| Crystal | Theory | Shortest adatom–Ta bond length at the global-minimum site [Å] | Adatom height at the lowest-energy site, relative to the outermost atom of the clean surface [Å] | Bader charge in the ground-state adsorption site [e] | Unsigned Hirshfeld spin moment of the adatom in its ground-state adsorption site [Bohr magnetons] |
|---|---|---|---|---|---|
| a single Ru adatom on Ta(110) under 3% of biaxial compression | r2SCAN+rVV10 | 2.42 | 1.71 | -0.96 | 0.00 |